PBE gives Ge5HfN8 (Pm) a calculated electronic band gap of 1.6 eV.
PBE gives B₂Fe₂Y (I4/mmm) (-1.5% (100) biaxial strain) a calculated electronic band gap of 0.0 eV.